DFT results

Compound & Space group & Method & Volume [Å^3/atom] \\
\hline
HfAuAl & P-6m2 & r²SCAN & 18.2 \\